Calculated properties

* freestanding Hf$_{0.5}$Zr$_{0.5}$O$_{2}$ membrane with ($\bar{1}$11) faces and 6 cation layers, derived from the monoclinic P21/c polymorph, alternating Hf and Zr layers, bare, 2 Lu and 1 V_O per 44 Å² cell with Lu substituted for Hf, dopants in the second cation layer: r2SCAN+rVV10 (remark: this method missed its lab check; includes a move of the O vacancy to the surface) segregation energy from the film's middle (negative if favorable) -0.564 eV per Lu
* HfO$_{2}$($\bar{1}$11) (monoclinic, fluorinated, F coverage 18.3 nm⁻²), Si atom (bonded to 2 H and 2 N) of intact adsorbed SiH2(NHtBu)2, coverage 0.76 × 10¹⁴ cm⁻²: PBEsol ΔSCF on r2SCAN+rVV10 geometries (remark: not checked against measurements; the surface is metastable, as it has a lower form; a bond of the surface opens) core-level Si 2p3/2 binding-energy shift (relative to Si bonded to 2 H and 2 N in gaseous SiH2(NHtBu)2) 0.54 eV
* aqueous cleavage of the Sn-O bond of Sn(OH)3-OIn(OH)2(H2O) (a cluster model of an oxide of In, Ga, Zn or Sn, such as IGZO or ITO) by HF with H3O⁺, with 3 extra waters treated explicitly, 1 mol L⁻¹ preassembled etchant, metal first coordinates the incoming group: ωB97M-V/C-PCM//B3LYP-D4 (remark: this method missed its lab check; in ωB97M-V/SMD it lies below a neighboring minimum, so is no barrier from that side; includes the metal's uptake of water; the metal may hold too few waters; forms with a further bridge, which can be much lower, were left out) Gibbs energy of the second transition state relative to the separated reactants (2 H transfers, 25 °C) -145.5 kJ/mol
* a-InGaZnO$_{4}$ with 6.9 surface OH sites per nm², band of the O-H stretch of weakly hydrogen-bonded OH bonded to two Zn (one mode per cell) at the reacting site after the step O-AlCl2* + H2O → O-AlCl(OH)* + HCl (earlier: AlCl3 monomer binds at O-H and loses Cl as HCl), cell area 1.2 nm²: PBEsol (remark: one small patch, and a learned potential made the glass; the product may have lower forms) mean length of the stretching bonds 0.984 Å
* silicon dangling bond with two Si neighbors and one O neighbor, near the interface between Si(001) and HfSiO$_{4}$, 0.7 Å into the Si from interface 1, the upper (001) face of Si against HfSiO4, total charge 0, reaction: Si• + H2O → Si-OH + H: r2SCAN (remark: one path at one site in one model; the start was held apart, and is no minimum; the released atom ends up bonded, not free; more than one step, with one saddle converged; the path dips below its start; not checked against measurements) forward barrier 0.22 eV
* amorphous In-Zn-O with In:Zn = 1:2, O atom (bonded to 4 Zn at 1.92 to 1.99 Å), defect-free, melt-quenched sample 5: r2SCAN (remark: such values missed their lab check; a learned potential made the glass) quadrupole coupling C_Q of ¹⁷O -2.38 MHz, field-gradient asymmetry η 0.39
* Ni [Fm$\bar{3}$m, No. 225], [11$\bar{2}$]-oriented open step edge on the (111) face, obtained from the unreconstructed stepped (132) surface with single-layer steps and 4.9 Å terraces: PBEsol (remark: the same calculation in r2SCAN+rVV10 missed its lab check) step formation energy per period 875 meV, step formation energy per length 206.3 meV/Å
* α-Ge, As$_\text{Ge}$–Va$_\text{Ge}$, total magnetic moment 0 μB for q = -1 and 1 μB for q = -2: HSE06 (remark: the spin is unsure; depends on the cell's size) mass-weighted displacement ΔQ between the charge states (-1/-2) 2.64 amu^½ Å, largest displacement of an atom between the charge states (-1/-2) 0.12 Å
* amorphous Al$_{2}$O$_{3}$ surface with OH at an areal density of 7.2 nm⁻², C atom (bonded to 2 C and Si) of intact adsorbed SiPh(OMe)3, coverage 0.45 × 10¹⁴ cm⁻²: r2SCAN on r2SCAN+rVV10 geometries (remark: one small patch, and a learned potential made the glass; the surface is metastable, as it has a lower form) Bader charge of C (ground state) -0.75 e, Bader charge of C (with the core hole, counting its charge) -1.50 e, adsorbate's gain of Bader electrons with the core hole (which overstates the charge transfer) 0.08
* a shorted capacitor of wurtzite Ga0.67Sc0.33N (0001) between W(110) electrodes, 8 cation planes thick, ordered alloy with zigzag chains of the rarer cation, bcc W strained to fit the film, single domain, at the interface that the polarization points away from: r2SCAN+rVV10 (remark: not checked against measurements; an interface reacted) distance from the film's outermost cations to the electrode's first plane 2.51 Å, buckling of the electrode's first plane 0.30 Å, Bader charge of the nearer half of the electrode 5.46 e/nm², mean Bader charge of the film's outermost N -1.56 e, greatest height of the film's N beyond its outermost cations 2.57 Å
* additional He atom in a-Ti$_{35}$Al$_{15}$N$_{50}$, in one cell, at the highest saddle of the easiest endless path, with nearby atoms N 1.95, N 2.04, Ti 2.18, Ti 2.27, Ti 2.60 Å away, without zero-point energy: RPBE on rescaled r2SCAN geometries (remark: not checked against measurements; the glass itself settled at a site, which makes this unsure; for H in metallic glasses such barriers are mostly above the measured ones; a learned potential made the glass) activation energy of diffusion 1.92 eV
* (01$\bar{1}$2) GaF$_{3}$ with one additional GaF$_{3}$ unit, reaction Ga* + 3 F* + Zn(C2H5)2(g) → GaF2(C2H5)(g) + ZnF(C2H5)(g) at the added Ga atom (originally bonded to 6 F), 2.01 nm² surface cell: RPBE//r2SCAN+rVV10 (remark: r2SCAN+rVV10 missed its lab check on which materials etch) overall reaction energy per atom removed 0.22 eV